Simulation summary

DFT (r2SCAN) run on Cs1 Na2 Nb1 O4 (I-42m), at the lattice parameters of Na2TlNbO4 finished: mean nearest-neighbour (NN) spacing = 2.093 Å, average of the 8 shortest interatomic distances from the Cs site = 2.994 Å
hybrid DFT (HSE06) run on Cs2 Ir1 K1 O6 (Fm-3m) finished: calculated energy band gap = 1.50 eV
DFT-PBEsol run on Al1 Ta1 (P4/nmm) finished: mean atomic volume = 17.0 Å^3/atom
HSEsol run on HgBe3S2Te2 (P3m1) finished: electronic DOS in a window of about ±0.2 eV centered on the Fermi energy = 0.180 states/eV per atom
DFT-PBEsol run on SnB2TiSe6 (R-3) finished: bulk modulus = 49 GPa
hybrid DFT (HSE06) run on Ca1 Co2 Si2 (I4/mmm) finished: lowest zone-center optical phonon frequency (negative if imaginary) = 217.4 cm^-1
hybrid DFT (HSE06) run on Co3 Hf1 In3 Zn3 Zr2 (Imm2), biaxially strained by +1% in the (001) plane finished: mean atomic volume = 16.1 Å^3/atom
PBEsol+DMFT run on Ga3 Ir1 Rh2 (P4/mmm) finished: largest long-lived d-shell local moment in the paramagnetic state = 0.057 μ_B, largest instantaneous d-shell magnetic moment = 1.166 μ_B, quasiparticle mass enhancement = 1.072